First-principles data

Q: What does r2SCAN+rVV10 give for ScSbSe3 (Fdd2)?
A: The energy of formation is -1.11 eV per atom.

Task: estimate the r²SCAN result for trigonal Th8C4O (P3m1, no. 156).
Answer: energy of formation -0.71 eV per atom

Task: estimate the r2SCAN+rVV10 result for triclinic strontium calcium vanadium oxide Sr2Ca3V3O13 (P1, no. 1).
Answer: energy of formation -3.08 eV per atom

Q: What does r²SCAN give for tetragonal Mn-Fe-Co compound MnFeCo2 (P4/mmm, no. 123)?
A: The energy of formation is -0.20 eV per atom.

Task: estimate the r²SCAN result for trigonal scandium hafnium indium nitride ScHf2In2N2 (P-3m1, no. 164) (no spin).
Answer: energy of formation -1.27 eV per atom

Task: estimate the HSE06+D3 result for rhombohedral CdAl2Se2S2 (R-3m, no. 166).
Answer: energy of formation -0.94 eV per atom

Q: What does r²SCAN give for Ru3Rh2ZnSi4 (C2/m)?
A: The energy of formation is -0.61 eV per atom.

Q: What does r2SCAN+rVV10 give for orthorhombic zinc antimonite (Pbcm, no. 57)?
A: The energy of formation is -1.47 eV per atom.

Task: estimate the r2SCAN+rVV10 result for orthorhombic Hg2CdTe2Se (Cmc21, no. 36).
Answer: energy of formation -0.31 eV per atom

Task: estimate the r2SCAN+rVV10 result for Cs6Tl2YTe4F23 (P2/m).
Answer: energy of formation -2.63 eV per atom

Q: What does r2SCAN+rVV10 give for Y2Se3 (P-3m1)?
A: The energy of formation is -2.11 eV per atom.

Task: estimate the r²SCAN result for cubic cesium zirconium vanadium oxide CsZr2V3O12 (P213, no. 198).
Answer: energy of formation -2.97 eV per atom